DFT results

HfO2/SiO2/Si(001) stack with La doping in the dielectric, O atom (bonded to 4 Hf at 2.16 to 2.44 Å; 5.3 Å into the amorphous HfO2 from the SiO2/HfO2 interface nearest the channel's lower face) in a stack / HSE06 ΔSCF (remark: atoms' shifts narrowly missed their lab check; one small model of the interface; includes this model's interface dipole) / O 1s photoelectron peak shift in binding energy, zeroed at the mean line within the amorphous SiO2 film on the channel's upper side: -1.75 eV
loss of H⁻ from SiH2FBr on gas-phase electron attachment to leave neutral SiHFBr / B2GP-PLYP-D3(BJ)//ωB97X-D3(BJ) (remark: not checked against measurements) / reaction threshold energy from thermochemistry at 0 K: 3.34 eV
a-Si3N4 with 4.3 NH2/nm² and 4.3 NH/nm², reaction [C5H7O2]* + MoOF4 → F* + [C5H7O2]MoOF3 at a full inhibitor layer of acetylacetone (enol) (bound by Hacac + NH2* → C5H7O2* + NH3; 3.4 per nm²), less one molecule per cell,, cell footprint 1.16 nm², gas pressure set to 10 Pa / transition-state theory on optB88-vdW//r2SCAN+rVV10 (remark: not checked against measurements; an unconfirmed saddle; its edge-sharing tetrahedra may be unusually reactive; one patch of a glass that a learned potential made; the slab has a lower form; with estimated vibrations) / common logarithm of the forward reaction rate coefficient (per second, from the adsorbed state) at 400 °C: -4.5
first transition state in the aqueous oxidation of the Ge-Si bond of Ge(SiH3)(OH)2-SiH3 (a cluster model of SiGe) by HO2⁻, no further explicit waters, etchant at 1 mol/L, multistep oxidation; at this point: Si-O forms / B3LYP-D4/C-PCM / interatomic distance r(Ge-Si) for the bond to the departing group: 2.404 Å / modulus of the imaginary frequency ωi: 100 1/cm